Computed values

Q: What does B1WC give for ordered Mg$_{0.5}$Zn$_{0.5}$Hf$_{0.5}$Ti$_{0.5}$N$_2$ (P2/m) (+1.2% biaxial strain in the (001) plane)?
A: The calculated E$_g$ is 1.83 eV.

Q: What does WC give for ordered TaTiGe$_{0.5}$Si$_{0.5}$ (P4mm)?
A: The calculated E$_g$ is 0.00 eV.

Q: What does DSH give for ordered ZnS$_{0.6}$Te$_{0.4}$ (C2) (+3% uniaxial strain along [010], other dimensions held)?
A: The calculated E$_g$ is 2.70 eV.

Task: estimate the r²SCANh result for YSc$_5$AlN$_7$ (R3m).
Answer: calculated E$_g$ 1.00 eV